Task: estimate the TM result for a neutral gold-site vacancy (VAu) in PtPd9Au2 (space group P4/mmm) (24 atoms/cell).
Answer: average DOS within approximately ±0.4 eV of the Fermi level 1.510 states/eV per atom